## Al2WTi3C2 (P3m1, no. 156), (11-20) slab, t_film = 7.5 Å
HSE03 results
remark: doubtful: it includes the strain energy of another functional's geometry
E_surf: 2.75 J/m²

## phi-In2Ag (I4/mcm, no. 140), Ta_Ag, 1-in-8 replacement
HISS results
near-Fermi-level density of states (DOS, window half-width ≈ 0.4 eV): 0.394 states/eV per atom

## ordered InSe0.125S0.875 (Pm, no. 6), As_S (site 4 of 7), 1-in-14 replacement
MACE-MPA-0+D3(BJ) (machine-learned potential) results
remark: doubtful: it relaxed to a cell whose proportions differ from the given one's by over 8%
substitutional energy: 1.54 eV

## InTlRb2O4 (P2/m, no. 10), neutral v_In, periodic cell with 32 atoms
PBEsol results
calculated maximum bandgap in the neighbourhood of the Fermi energy: 1.336 eV
calculated energy gap between occupied and unoccupied states: 0.000 eV

## Ba2Au6ZnGa (R-3m)
PET-MAD-S 1.6 (machine-learned potential) results
c44: 20.66 GPa
Poisson's ratio from the Hill-averaged bulk and shear moduli: 0.377
longitudinal wave speed cL in a polycrystal: 2.988 km/s
aggregate shear-wave velocity VS: 1.328 km/s
θD^el: 154.2 K

## Cu2CaO3 (Pmmn, no. 59), Au_Cu, 1-in-16 replacement
r2SCAN+D3(BJ)+SOC results
remark: doubtful: the cells may differ in a second way, such as a distortion that only some of them made, so their differences needn't come from the stated change
near-Fermi-level density of states (DOS, window half-width ≈ 0.4 eV): 0.254 states/eV per atom

## CsBC2F8 (P21/m), O substituting for F (site 2 of 5), 1 in 16
PBEsol results
calculated maximum bandgap in the neighbourhood of the Fermi energy: 4.689 eV
calculated energy gap between occupied and unoccupied states: 0.981 eV

## Ir4Fe5 (I4/mmm, no. 139)
PBEsol results
remark: not the ground state; doubtful: two programs disagree under PBEsol
magnetization M: 0.86 Bohr magnetons per atom

## CoFe5Mn2 (I4/mmm, no. 139)
PBEsol results
near-Fermi-level density of states (DOS, window half-width ≈ 0.4 eV): 1.202 states/eV per atom
spin polarization near the Fermi level: 34.54 %
highest spin magnetic moment among all atomic sites: 2.130 μB

## Cd5Rb2As4 (Cmcm, no. 63), neutral v_Cd (site 1 of 3), 44 atoms per supercell, pure elements as reference
PET-MAD-S 1.6 (machine-learned potential) results
defect formation enthalpy ΔHf: 1.39 eV

## Ti5Ge3 (P63/mcm, no. 193), Pt_Ti (8-fold site), 1-in-20 replacement
TM results
near-Fermi-level density of states (DOS, window half-width ≈ 0.4 eV): 0.774 states/eV per atom

## VTa2C2 (R-3m, no. 166), (11-20) slab, t_film = 9.2 Å
r2SCAN results
mean nearest-neighbour distance: 2.064 angstrom
distance between the top and bottom atomic planes of the slab: 7.680 angstrom
shortest nearest-neighbor distance: 1.961 angstrom

## MnLiAsO5 (P-1, no. 2), neutral v_Li, periodic cell with 32 atoms
PBEsol+DMFT results
maximum long-time d-shell magnetic moment in the paramagnetic phase: 2.859 μB
maximum equal-time d-shell moment: 3.081 μB

## Zn2Cu7Sc3 (C2/m, no. 12), neutral v_Sc (16-fold site), 36 atoms per supercell, pure elements as reference
PET-MAD-S 1.6 (machine-learned potential) results
defect formation enthalpy ΔHf: 2.23 eV

## RhVSb (F-43m, no. 216)
LDA results
magnetization M: 0.33 Bohr magnetons per atom

## ordered ZrIn0.5Al0.5 (Pmmm, no. 47), (110) slab, t_film = 7.5 Å
PBEsol results
near-Fermi-level density of states (DOS, window half-width ≈ 0.2 eV): 1.002 states/eV per atom